First-principles data

PBEsol run on Sc2GeO5 in I41/amd finished: bulk modulus = 160 GPa
PBEsol run on Ba2SrCaS4 in P2/m finished: bulk modulus = 51 GPa
Stillinger-Weber (force field) run on ZnCd7S2Se4Te2 in Imm2 finished: bulk modulus = 55 GPa
r2SCAN run on Ni3PdAu3In2 in Cm finished: bulk modulus = 157 GPa
PBEsol run on Ir8Ti in I4/mmm finished: bulk modulus = 359 GPa
PBEsol run on HgSr2P2 in Cmc21 finished: bulk modulus = 49 GPa
PET-OMat-S (machine-learned potential) run on InZnAsTe in R3m finished: bulk modulus = 44 GPa
PBEsol run on RbNaCuSb in P21/m finished: bulk modulus = 24 GPa
HSE06+D3 run on tetragonal H4NBr finished: bulk modulus = 15 GPa [observed: H4NBr (solid, Pm-3m): bulk modulus = 16.6 GPa]
PET-MAD-S 1.6 (machine-learned potential) run on ordered Ca3Mo0.5W0.5O6 in R-3 finished: bulk modulus = 114 GPa
PBEsol run on ordered In0.5Ga0.5S0.5Se0.5 in Pmn21 finished: bulk modulus = 36 GPa
SevenNet-0 (machine-learned potential) run on HfPt2O6 in P-31m finished: bulk modulus = 197 GPa
PET-OMat-S (machine-learned potential) run on Sn2Pb3MgSe6 in P3m1 finished: bulk modulus = 47 GPa
PBEsol run on ordered Hg0.5Zn0.5S0.5Se0.5 in Pm finished: bulk modulus = 61 GPa
PET-MAD-S 1.6 (machine-learned potential) run on LiKSe in P4/nmm finished: bulk modulus = 25 GPa
PBEsol run on CoNb8 in I4/mmm finished: bulk modulus = 192 GPa
r²SCAN+D3(BJ) run on As2PS6 in P-31m finished: bulk modulus = 34 GPa
PET-OMat-S (machine-learned potential) run on Al4Ni2HfY in Amm2 finished: bulk modulus = 109 GPa
EAM (force field) run on Mo4Pd5Pt3 in C2 finished: bulk modulus = 170 GPa
PET-OMAD-S (machine-learned potential) run on SrSiV2O8 in P-3 (remark: doubtful: the cell is unstable against strain in DFT) finished: bulk modulus = 85 GPa
PBEsol run on HfZrAg in P4/mmm finished: bulk modulus = 119 GPa
PBEsol run on NbTa2HfN4 in P3m1 finished: bulk modulus = 334 GPa
GAM run on ordered Mg0.25Zn0.75Se0.25Te0.75 in Pmm2 finished: bulk modulus = 36 GPa
MACE-MPA-0 (machine-learned potential) run on TaTi8 in I4/mmm (remark: doubtful: it relaxed to a cell whose proportions differ from the given one's by over 8%) finished: bulk modulus = 113 GPa
SevenNet-l3i5 (machine-learned potential) run on HfTi5In6 in Immm finished: bulk modulus = 98 GPa
PET-OMat-S (machine-learned potential) run on Al2InP2As in P63mc finished: bulk modulus = 68 GPa
SevenNet-l3i5 (machine-learned potential) run on AuRh3Mn4Sb4 in P-43m finished: bulk modulus = 99 GPa
PET-OMat-S (machine-learned potential) run on Ga2Al2B3As7 in I-4m2 finished: bulk modulus = 84 GPa
PET-OMat-S (machine-learned potential) run on Ag4TeSe5 in I4/m finished: bulk modulus = 59 GPa
PBEsol run on ordered BeGeP0.5As1.5 in C2 finished: bulk modulus = 79 GPa
HSE06 run on CoY2MgC in P4/mmm finished: bulk modulus = 96 GPa
PBEsol run on In5Zn2Hf4 in P2/m finished: bulk modulus = 104 GPa